Within PBEsol, CrPt5 (P4/mmm) is found to have a mean atomic volume of 14.4 Å3/atom.
Cd3S2Se (P-4m2) was studied in GLLB-SC, where its hole effective mass mh* harmonically averaged over directions equals 0.391 m_0.
Within PBEsol, ZrMn6GaSn5 (P-6m2) (using the ZrMn6GaPb5 cell parameters) is found to have a magnetic moment of 1.02 μB/atom.
Within MACE-MPA-0 (machine-learned potential), Ti4RuFe3 (I4/mmm) (P = 8 GPa) is found to have a mean atomic volume of 12.9 Å3/atom.